{"compound": "loss of N(CH₃)₃ from surface-bound AlH₃(N(CH₃)₃), giving AlH₃* + N(CH₃)₃*, on Al/Rh-terminated RhAl(110)", "method": "r2SCAN+rVV10//rev-vdW-DF2", "remark": "this method puts whole depositions too far uphill", "ΔEr (each adsorbed species calculated separately) [eV]": 0.36}
{"compound": "monoclinic HfO₂", "system": "iridium interstitial (Irᵢ), overall spin moment 1 μB when the defect charge is 0, 0 μB when it is -1, metastable arrangement when it is -1", "method": "DFT-HSE06", "remark": "one charge is never the lowest (negative U)", "acceptor level (0/-1) above Ev [eV]": 4.00, "acceptor level (0/-1) below Ec [eV]": 1.72}
{"compound": "Mo(CO)₅ on the Mo/Si-terminated (110) surface of tetragonal MoSi₂", "method": "rev-vdW-DF2", "remark": "a pose with a barely broken bond is lower; some starts fell apart, so it may be short-lived", "total net Bader charge summed over the adsorbate atoms [e]": -2.04, "adsorption-induced work function change at a coverage of one adsorbate per 1.61 nm² [eV]": 0.70, "ω_max of the adsorbate (harmonic) [cm⁻¹]": 2004}
{"compound": "vacant Hf site on the Hf/Si-terminated (101) facet of Hf₂Si (structure type CuAl₂)", "system": "ideal bulk truncation, energetically most favorable termination", "method": "r2SCAN + transition-state theory with r2SCAN vibrations", "remark": "this method missed its lab check on pure metals' adatoms; may include the magnetism of the slab's underside; uses lower magnetic states in which it wasn't relaxed; this ideal face wouldn't be stable in equilibrium; the path runs obliquely to this direction", "log10 D of the defect itself, not weighted by its concentration, in cm²/s at 300 °C along [1̄1̄1]": -24.0, "decimal logarithm of the thickness-weighted surface mass diffusivity δD in cm³/s at 100 °C, [1̄1̄1] direction, in the stoichiometric crystal": -51.7, "decimal logarithm of the thickness-weighted surface mass diffusivity δD in cm³/s at 300 °C, [1̄1̄1] direction, in the stoichiometric crystal": -36.8, "decimal logarithm of the thickness-weighted surface mass diffusivity δD in cm³/s at 400 °C, [1̄1̄1] direction, in the stoichiometric crystal": -32.6}
{"compound": "zinc-blende GaAs", "space_group": "F-43m", "system": "Cl on As's site, charge +1, spin 1/2, about C3v symmetry, nucleus: As with 4 Ga at 2.44 to 2.46 Å, 2.46 Å from the atom with the most spin, mean of 3 alike", "method": "r2SCAN on HSE06 geometries", "remark": "this charge is never the stable one", "arsenic-75 quadrupolar coupling constant CQ [MHz]": -11.5, "local spin population from Voronoi analysis [electrons]": 0.056}
{"compound": "B impurity at the hcp Ru (101̄1)[12̄10] symmetric tilt GB", "system": "1.52 solute atoms/nm²", "method": "DFT-r2SCAN", "remark": "this method missed its lab check", "minimum segregation energy over all sites, relative to the most stable bulk Ru site (negative if bound) [eV]": -0.52}
{"compound": "gaseous Ru(CO)4(NH3)", "system": "name: amminetetracarbonylruthenium", "method": "r2SCAN-D4//ωB97X-D3(BJ)", "remark": "not checked against measurements", "first vertical ionization energy [eV]": 7.88, "adiabatic IP [eV]": 7.00, "vertical electron affinity [eV]": 0.68, "adiabatic electron affinity for forming the anion as weakly bound fragments [eV]": 1.37, "VDE (anion optimizes to a loose complex of fragments) [eV]": 2.74}
{"compound": "low-density amorphous structure of InGaZnO₄ at 5.53 grams per cubic centimetre", "system": "Ga atom (bonded to 4 O at 1.83 to 1.86 Å), quenched, defect-free, sample ID 1", "method": "r2SCAN with semicore states", "remark": "such values missed their lab check; a learned potential made the glass", "⁷¹Ga C_Q [MHz]": 13.9}
{"compound": "pair of neutral Co and Ge atoms in vacuum", "system": "lowest state found, E(AB) − E(A) − E(B)", "method": "scalar-relativistic CCSD(T)", "remark": "not checked against measurements", "E_int at R = 0.25 Å [eV]": 9014.2, "E_int at R = 0.8 Å [eV]": 263.8, "E_int at R = 0.9 Å [eV]": 159.0, "E_int at R = 1.1 Å [eV]": 57.84, "E_int at R = 1.2 Å [eV]": 34.90, "E_int at R = 1.3 Å [eV]": 20.90}
{"compound": "molybdenum-doped monoclinic ZrO₂, S.G. P21/c, cation-site fractions 6.25% Mo and 3.12% compensating vacancies", "system": "stress-free, Zr₂₉Mo₂O₆₄ SQS supercell, one configuration", "method": "DFT-PBEsol", "remark": "not checked against measurements", "ε∞ (mean)": 5.50}
{"compound": "hydroxyl-terminated wurtzite ZnO(0001) with bridging OH at a surface density of 5.6 nm⁻²", "system": "O atom (bonded to Mo, and to Zn of the surface) of intact adsorbed MoO2Cl2, areal coverage of 0.92 per square nanometer", "method": "r2SCAN ΔSCF on r2SCAN+rVV10 geometries", "remark": "its lab check passed, but had no case like this; the slab has an unscreened polarization field; partly dissociated, with a bond stretched by over 18%; the slab's own field lowers the top's lines by roughly 0.2 eV against the substrate's; a bond of the surface opens", "BE(O 1s) relative to E_vac of the surface prior to adsorption (single-line experimental calibration) [eV]": 533.91, "O 1s relative binding energy (substrate line set to zero) [eV]": 0.63, "ΔBE_initial(O 1s) vs. substrate peak [eV]": 0.69}
{"compound": "ReO + OH⁺ product channel in the gas-phase dissociation of ReO(OH)⁺", "method": "ωB97M-V//ωB97X-D3(BJ)", "remark": "not checked against measurements; a ground state's spin is unsure; lacks the spin-orbit correction", "dissociation energy at 0 K [eV]": 9.57}
{"compound": "amorphous In-Ga-Zn-O (In:Ga:Zn = 2:1:1)", "system": "In atom (bonded to 5 O; to 6 O without the defect; 2.39 Å from the defect) at an O vacancy (charge 0; the missing O was bonded to 4 In; nearest metals In at 1.7 Å, In at 1.9 Å, In at 2.4 Å, In at 2.7 Å and In at 3.6 Å)", "method": "HSE06 on r2SCAN geometries", "remark": "such values missed their lab check, which had only other elements; a learned potential made the glass; the sign means little, as η is near 1", "¹¹⁵In quadrupolar coupling constant C_Q [MHz]": 342}
{"compound": "decomposition of adsorbed Al(CH₂CHCH₂)(C₂H₅)₂ to adsorbed Al(C₂H₅)₂ and adsorbed CH₂CHCH₂ on Al/Co-terminated CoAl(110)", "method": "RPBE//rev-vdW-DF2", "remark": "the saddle has no imaginary mode on a rigid slab", "transition-state energy referenced to the vapour-phase reactant [eV]": -1.07}
{"compound": "the gas-phase reaction ZnEtCl → ZnHCl + C2H4", "method": "CCSD(T)//PBE0-D3(BJ)", "remark": "not checked against measurements", "one-step enthalpy of the transition state relative to the reactants at 298 K [kJ mol⁻¹]": 216.0}
{"compound": "anatase-type TiO₂ containing 1 oxygen vacancy and 2 Ti-site Al for every 8 formula units", "system": "one SQS realization, zero-stress geometry, s.g. P1̄, axes in the parent anatase setting with a ≤ b", "method": "DFT (LDA)", "remark": "the same calculation in r2SCAN+rVV10 missed its lab check; the anatase cell is partly reconstructed; its symmetry isn't settled", "ω_soft (E ∥ a) [cm⁻¹]": 371, "soft-mode frequency along the b axis [cm⁻¹]": 127, "soft-mode frequency along the c axis [cm⁻¹]": 92, "soft-mode fraction of the ionic dielectric constant along a": 0.12, "soft-mode share of the b-axis lattice permittivity": 0.12, "soft-mode share of the c-axis lattice permittivity": 0.12}